Simulation summary

TaW4Mo3 [Pmmm], Re substituting for Mo (site 1 of 2), 1 in 12
functional: BEEF-vdW
remark: doubtful: it includes the strain energy of another functional's geometry
substitutional energy: -0.02 eV

AgP2F12, As substituting for P in a sheet, 1 in 6
functional: r²SCAN+SOC
remark: doubtful: it includes the strain energy of another functional's geometry
substitutional energy: 3.00 eV

Sb2SeTe2 [P-1], Cl substituting for Se (6-fold site), 1 in 6
functional: OFR2
remark: doubtful: it includes the strain energy of another functional's geometry
substitutional energy: -0.11 eV

wurtzite-stannite Cu₂S₄SiZn, substitutional Te impurity at the Zn site, 1 in every 4 substituted
functional: HSE06
substitutional energy: 3.82 eV

Cd₂O₅Zn₃ [Imm2, orthorhombic], substitutional La impurity at the Cd site, 1 in every 6 substituted
functional: r²SCAN+D4
substitutional energy: -4.55 eV

BiTi₆Zn [P6̄m2, hexagonal], substitutional Ag impurity at the Bi site, 1 in every 6 substituted
functional: N12
remark: doubtful: it includes the strain energy of another functional's geometry
substitutional energy: 1.14 eV

Co₂Fe₅Ni [R3m, rhombohedral], substitutional Mn impurity at the Fe site (site 2 of 5), 1 in every 20 substituted
functional: PBEsol
substitutional energy: 0.30 eV

Cd₂GaLiSe₄ [I4̄, tetragonal], substitutional Zn impurity at the Li site, 1 in every 4 substituted
functional: MACE-MPA-0 (machine-learned potential)
substitutional energy: 1.28 eV

Ga3Al2B3P8 [P222], Sn substituting for Ga (site 2 of 2), 1 in 6
functional: HSE06
substitutional energy: 2.24 eV

C₃Hf₅N₄Zr₂ [Cm, monoclinic], substitutional O impurity at the N site (site 3 of 4), 1 in every 12 substituted
functional: HSE06
substitutional energy: -1.43 eV

AsClCo₂O₄ [P2₁/m, monoclinic], substitutional Si impurity at the As site, 1 in every 4 substituted
functional: r2SCAN
substitutional energy: -3.88 eV

Pb₂Se₃Sn₂Te [Pmmm, orthorhombic], substitutional Bi impurity at the Sn site, 1 in every 8 substituted
functional: LDA
remark: doubtful: it includes the strain energy of another functional's geometry
substitutional energy: 0.56 eV

B₃Ru₂ [P6₃/mmc, hexagonal], substitutional Zr impurity at the Ru site, 1 in every 16 substituted
functional: BEEF-vdW
substitutional energy: 1.02 eV

SeSn₃Te₂ [P3̄m1, trigonal], substitutional P impurity at the Se site, 1 in every 4 substituted
functional: r2SCAN
remark: doubtful
substitutional energy: 0.99 eV

CdPSSe₂, substitutional Sb impurity at the Se site in a sheet, 1 in every 12 substituted
functional: r2SCAN
remark: doubtful
substitutional energy: 1.77 eV

Y5ZrN6 [C2/m], O substituting for N (site 1 of 2), 1 in 18
functional: PBEsol
substitutional energy: -2.63 eV

SSnTe [R3m, rhombohedral], substitutional Hf impurity at the Sn site (3-fold site), 1 in every 8 substituted
functional: MACE-MPA-0 (machine-learned potential)
substitutional energy: -2.93 eV

GaIn₆ [C2/m, monoclinic], substitutional Cd impurity at the In site (next to 2 Ga and 10 In), 1 in every 24 substituted
functional: r2SCAN
remark: doubtful: it includes the strain energy of another functional's geometry
substitutional energy: 0.16 eV

C₂Hf₂N₃Zr₃ [R3m, rhombohedral], substitutional F impurity at the C site (next to 3 Hf and 3 Zr), 1 in every 8 substituted
functional: HSE06
remark: doubtful
substitutional energy: -1.34 eV

H₆LaNaOs [F4̄3m, cubic], substitutional Ba impurity at the Na site, 1 in every 8 substituted
functional: r²SCAN+D3(BJ)
remark: doubtful
substitutional energy: 1.00 eV

MoAl4 [Cm], Sn substituting for Mo (10-fold site), 1 in 6
functional: HSE06
remark: doubtful: it includes the strain energy of another functional's geometry
substitutional energy: 3.36 eV

GeSi₂Sn [Ama2, orthorhombic], substitutional P impurity at the Ge site, 1 in every 8 substituted
functional: r2SCAN
substitutional energy: 0.39 eV

L12 Fe₃Ga, substitutional vanadium impurity at the Fe site, 1 in every 24 substituted
functional: GAM
remark: doubtful: it includes the strain energy of another functional's geometry
substitutional energy: 0.58 eV

AlGa₅InSb₇ [Cm, monoclinic], substitutional Ge impurity at the Sb site (site 4 of 7), 1 in every 21 substituted
functional: PBEsol
substitutional energy: 0.41 eV

In2Al5As7 [Cm], Sn substituting for Al (site 2 of 5), 1 in 15
functional: r²SCAN+rVV10
remark: doubtful
substitutional energy: 1.96 eV

TiCu4ZnAl2 [P4/mmm], Ga substituting for Zn, 1 in 4
functional: HSE06
substitutional energy: 0.13 eV

stannite Cu₂GeTe₄Zn, substitutional Mg impurity at the Zn site, 1 in every 4 substituted
functional: HSE06
remark: doubtful: it includes the strain energy of another functional's geometry
substitutional energy: -0.79 eV

AsCdGeP [C2, monoclinic], substitutional In impurity at the Ge site, 1 in every 10 substituted
functional: r²SCAN+D3(BJ)-ATM
substitutional energy: 0.21 eV

Br₆CsIn₂Y [R3, rhombohedral], substitutional Cl impurity at the Br site (site 1 of 2), 1 in every 18 substituted
functional: HSE06
remark: doubtful: it includes the strain energy of another functional's geometry
substitutional energy: -0.34 eV

AuS₂Ta₁₄ [R3̄, rhombohedral], substitutional Te impurity at the S site, 1 in every 4 substituted
functional: PET-MAD-S 1.6 (machine-learned potential)
substitutional energy: 3.54 eV

CaAl3Ge [P1], Y substituting for Ca, 1 in 5
functional: GAM
remark: doubtful: it includes the strain energy of another functional's geometry
substitutional energy: -1.21 eV

Bi₂Ge₃Te₆ [Cm, monoclinic], substitutional I impurity at the Te site (site 4 of 6), 1 in every 18 substituted
functional: r2SCAN
remark: doubtful: it includes the strain energy of another functional's geometry
substitutional energy: 0.34 eV